* the aqueous cleavage of the Al-N bond of Al(OH)2(H2O)-NHAl(OH)2(H2O) (a cluster model of AlN) by HF2⁻ with NH4⁺, 3 further explicit waters, etchant at 1 mol/L, its parts already together, a path on which the metal first binds the new group: ωB97M-V/SMD//B3LYP-D4 (remark: this method missed its lab check; the metal has fewer neighbors than in many solids, so may react far more easily than its film; the metal may hold too few waters; ωB97M-V's barriers on metals are below measured ones; forms with a further bridge, which can be much lower, were left out) gas-phase electronic contribution to the activation free energy at 25 °C 55.2 kJ/mol, solvation contribution to the Gibbs free energy of activation (implicit solvent, 25 °C) -2.7 kJ/mol, contribution of the zero-point energy change to the free energy of activation at 25 °C -9.0 kJ/mol, ΔH‡_thermal (25 °C, excl. ZPE) 1.1 kJ/mol, −TΔS contribution to ΔG‡ at 25 °C -2.9 kJ/mol
* surface reaction Ta(CH₃O)(NH₃)(ads) → Ta(CH₃OH)(NH₂)(ads) on N-terminated ε-TaN(101̄1): RPBE//rev-vdW-DF2 (remark: this method puts whole depositions too far uphill) reaction energy at infinite separation of the adsorbed species 0.75 eV
* HfO₂, PKA on the O sublattice, monoclinic baddeleyite structure, axes a < b < c, β = 99°, bonded to 4 Hf, 192-atom cell at 0 K, kicked along [1 0.07 0.37], 61° from pointing at a bonded neighbour, on a line that passes 0.9 Å from the O atom 2.8 Å ahead: r²SCAN molecular dynamics (remark: this method missed its lab check in oxides; from the kinematics of one head-on collision with a free atom) E_min of H ions to transfer Ed (any surviving defect) 117 eV, E_min of He ions to transfer Ed (any surviving defect) 40.6 eV, E_min of B ions to transfer Ed (any surviving defect) 27.0 eV, E_min of F ions to transfer Ed (any surviving defect) 26.2 eV, E_min of Ar ions to transfer Ed (any surviving defect) 31.8 eV, E_min of As ions to transfer Ed (any surviving defect) 44.8 eV
* Be + Se system (two neutral atoms in free space), lowest electronic state found, relative to the separate atoms: scalar-relativistic CCSD(T) (remark: not checked against measurements) interaction potential at an internuclear distance of 0.8 Å 68.26 eV, interaction potential at an internuclear distance of 0.9 Å 44.82 eV, interaction potential at an internuclear distance of 1 Å 29.51 eV, interaction potential at an internuclear distance of 1.1 Å 18.77 eV, interaction potential at an internuclear distance of 1.2 Å 11.12 eV, interaction potential at an internuclear distance of 1.3 Å 5.782 eV